Calculated properties

At the MACE-MPA-0 (machine-learned potential) level, CaTl2I4 (C2/m) (remark: doubtful: it relaxed to a cell whose proportions differ from the given one's by over 8%) shows a bulk modulus of 9 GPa.
At the SevenNet-0 (machine-learned potential) level, Ba2O5I (C2) shows a bulk modulus of 41 GPa.
At the PET-OMat-S (machine-learned potential) level, AlCuIrNi (F-43m, cubic) shows a bulk modulus of 195 GPa.
According to PET-MAD-S 1.6+D3(BJ) (machine-learned potential), HgMg5O6 (Amm2, orthorhombic) has a bulk modulus of 129 GPa.
According to DFT-PBEsol, InRbS2 (I-4m2, tetragonal) has a bulk modulus of 34 GPa.
According to DFT-r2SCAN, AlMg2NbO6 (R3, rhombohedral) has a bulk modulus of 194 GPa.
According to SevenNet-l3i5 (machine-learned potential), Ag2Cl3Cs (Immm, orthorhombic) has a bulk modulus of 24 GPa.
According to SevenNet-0 (machine-learned potential), AlPdPt2 (P4/mbm, tetragonal) (remark: doubtful: it relaxed to a cell whose proportions differ from the given one's by over 8%) has a bulk modulus of 185 GPa.
According to DFT (LDA), AsITe (P63mc, hexagonal) has a bulk modulus of 30 GPa.
According to SevenNet-0 (machine-learned potential), Ag3Al2GaSe6 (C2, monoclinic) has a bulk modulus of 48 GPa.
According to SOGGA, Al2ScSn (P4/mmm, tetragonal) has a bulk modulus of 81 GPa.
According to DFT-PBEsol, HfPdPtRh (Pmmm, orthorhombic) has a bulk modulus of 237 GPa.